First-principles data

compound & symmetry & system & method & remark & interatomic distance d_O–W from the defect O, averaged over 2 adjacent W atoms [angstrom] \\
\hline
2H-WSe2 & P63/mmc & O on Se's site next to a vacancy of W, 2H polytype, at the measured lattice, charge 0, Cs symmetry & hybrid DFT (HSE06) & the ground state's spin is unsure & 1.944 \\